Calculated properties

| compound | symmetry | system | functional | computed energy of the lowest unoccupied state relative to the highest occupied state [eV] |
|---|---|---|---|---|
| Bi3SbTe6 | R3m | substitutional Sn impurity at the Bi site (site 3 of 3), 16.7% Sn | revPBE+D3(BJ) | 0.000 |
| In4Ga4As7Sb | Amm2 | - | PW91 | 0.000 |
| Mg2Hg2ZnTe5 | Cm | neutral Hg vacancy (site 1 of 2), 30-atom cell | PBE0 | 0.000 |
| ordered In0.6Ga0.4As0.6Sb0.4 | Cm | neutral In vacancy (next to 1 As and 3 Sb), 30-atom cell | PBEsol | 0.000 |